{"compound": "molybdenum selenide (MoSe2)", "system": "vanadium replacing Mo in a sheet, doped with 8.33% vanadium", "method": "r2SCAN", "work function [eV]": 5.59}
{"compound": "copper phosphide (CuP2)", "space_group": "P2_1/c", "system": "(110)-oriented surface, 3.5 Å slab", "method": "PBEsol", "ionization potential [eV]": 4.88}
{"compound": "Co3Ni2Si10", "space_group": "C2/m", "system": "Al substituting for Si (next to 2 Co and 2 Ni), 3.33% Al", "method": "PBE", "density of states within about 0.4 eV of the Fermi level [states/eV per atom]": 0.239}
{"compound": "tetragonal LaC2", "space_group": "I4/mmm", "method": "PBE+rVV10L", "remark": "doubtful: it includes the strain energy of another functional's geometry", "formation energy [eV per atom]": -0.23, "experiment": "formation enthalpy = -17 kcal/mol (298 K)"}
{"compound": "In2AlNSb2", "space_group": "I-4m2", "system": "(100) surface, 6.2 Å film", "method": "PBEsol", "work function [eV]": 4.45}
{"compound": "CaCd3 intermetallic", "space_group": "Pm-3m", "system": "neutral Cd self-interstitial (Cd_i), supercell of 32 atoms", "method": "r2SCAN", "density of states within about 0.4 eV of the Fermi level [states/eV per atom]": 0.474}
{"compound": "ordered InSe0.5S0.5", "space_group": "P-3m1", "system": "sheet, thickness of 3 layers", "method": "HSE06", "remark": "doubtful", "electron affinity [eV]": 4.26}
{"compound": "tungsten phosphide (WP2)", "space_group": "C2/m", "system": "(110)-oriented surface, 11.6 Å slab", "method": "PET-MAD-S 1.6 (machine-learned potential)", "surface energy [J/m²]": 1.42}
{"compound": "Zr3TiTe4P2", "system": "sheet", "method": "PET-OMAD-S (machine-learned potential)", "formation energy [eV per atom]": -1.10}
{"compound": "ordered Zr0.5Ti0.5Te2", "space_group": "P2/m", "system": "sheet, thickness of 2 layers", "method": "r2SCAN", "remark": "doubtful: the k-mesh, or the interpolation on it, may be too coarse", "density of states within about 0.2 eV of the Fermi level [states/eV per atom]": 0.278}
{"compound": "V3MoO6", "space_group": "R3", "method": "PBEsol", "net magnetic moment [μB per atom]": 0.31}
{"compound": "tantalum tungsten silicide (TaWSi4)", "space_group": "Cmmm", "system": "neutral Si monovacancy (VSi) (next to 5 Si, 3 Ta and 2 W), relative to the pure elements, supercell of 36 atoms", "method": "PBEsol", "formation energy [eV]": 3.35}
{"compound": "GeSi5C5Sn", "space_group": "P3m1", "system": "neutral Ge-on-C antisite (site 2 of 5), 36-atom cell, from the pure elements", "method": "PET-OMat-S (machine-learned potential)", "formation energy [eV]": 1.71}
{"compound": "ZnCdGeSiO6", "space_group": "R3", "method": "r2SCAN", "mean electron effective mass [electron masses]": 0.28}
{"compound": "VIr3 intermetallic", "space_group": "I4/mmm", "system": "(100)-oriented surface, 9.5 Å slab", "method": "optB88-vdW", "work function [eV]": 4.60}
{"compound": "ordered Ge0.1Si0.9", "space_group": "R3m", "system": "Ga replacing Ge (GaGe), 1 out of 4", "method": "r2SCAN", "lattice constant a [Å]": 3.858, "lattice constant c [Å]": 47.41, "mean distance from the doped site to its 4 nearest neighbours [Å]": 2.387, "change in volume per atom [%]": 0.087}
{"compound": "rock-salt LuS(110) surface", "space_group": "Fm-3m", "system": "9.4 Å slab", "method": "PET-OMAD-S (machine-learned potential)", "surface energy [J/m²]": 0.75}
{"compound": "Ti7C3N4", "space_group": "R3m", "system": "S replacing N (SN) (site 3 of 4), doped with 25% sulfur", "method": "r2SCAN", "density of states within about 0.4 eV of the Fermi level [states/eV per atom]": 0.358}
{"compound": "Bi2ScAlO6", "space_group": "R3", "method": "PBEsol", "volume [Å³ per atom]": 12.2}
{"compound": "potassium silver chromium oxide (K3AgCr2O8)", "space_group": "P-3m1", "method": "PBE", "lattice constant a [Å]": 5.942, "lattice constant c [Å]": 7.665, "density [g/cm³]": 3.239, "mean distance to the nearest neighbour [Å]": 1.944, "mean distance from Cr to its 4 nearest neighbours [Å]": 1.663}
{"compound": "aluminum phosphide (AlP)", "system": "(110) film, thickness: approx. 12 Å", "method": "PBE", "electron affinity [eV]": 4.50}
{"compound": "Ga4Al4P3As5", "space_group": "Pm", "system": "Cd substituting for Ga (site 4 of 4), 1 in 8", "method": "WC", "calculated widest gap near the Fermi level [eV]": 0.980, "calculated gap between filled and empty levels [eV]": 0.000}
{"compound": "bismuth gold oxide (BiAuO3)", "space_group": "Ama2", "system": "(010)-oriented surface, 6.6 Å slab", "method": "LDA", "calculated smallest direct gap [eV]": 1.439}
{"compound": "copper nickel telluride (CuNiTe2)", "space_group": "P-3m1", "method": "PET-OMat-S (machine-learned potential)", "shear modulus (Hill average) [GPa]": 21.81, "Young's modulus (Hill average) [GPa]": 60.22, "elastic constant C11 [GPa]": 120.6, "elastic constant C12 [GPa]": 74.66, "elastic constant C13 [GPa]": 65.01, "elastic constant C33 [GPa]": 106.9}
{"compound": "SnSi2Ge3", "space_group": "P3m1", "system": "neutral Ge vacancy (next to 4 Si), 24-atom cell, from the pure elements", "method": "r2SCAN", "remark": "doubtful: it includes the strain energy of another functional's geometry", "formation energy [eV]": 2.87}
{"compound": "In4BP5", "space_group": "Cm", "method": "GFN1-xTB (tight binding)", "volume [Å³ per atom]": 23.2}
{"compound": "bismuth aluminum iron oxide (Bi2AlFeO6)", "space_group": "R3", "system": "Cd replacing Fe (CdFe), 1 out of 4", "method": "PBE", "remark": "not the ground state", "net spin moment of the cell [μB]": 14, "largest spin moment on one atom [μB]": 3.901}
{"compound": "4H-Ge(0001) surface", "space_group": "P6_3/mmc", "system": "6.7-Å-thick slab passivated with hydrogen", "method": "LDA", "surface energy relative to the bulk and H2 molecules [J/m²]": 0.142}
{"compound": "MgZnTe2", "space_group": "R3m", "system": "Ag substituting for Zn (site 1 of 2), 1 in 8", "method": "PBE+D3(BJ)", "remark": "doubtful", "net spin moment of the cell [μB]": 0.493, "largest spin moment on one atom [μB]": 0.059}
{"compound": "ordered CdS0.625Se0.375", "space_group": "P3m1", "system": "I replacing S (IS) (site 3 of 5), 1 out of 15", "method": "r2SCAN", "calculated widest gap near the Fermi level [eV]": 1.050, "calculated gap between filled and empty levels [eV]": 0.000}
{"compound": "CuPt-ordered GaP0.5As0.5", "method": "PBEsol+D3", "volume [Å³ per atom]": 21.4}
{"compound": "Cu2InGaSe4", "space_group": "I-4", "system": "Si substituting for Ga, 1 in 4", "method": "PBE", "calculated gap between filled and empty levels [eV]": 0.000}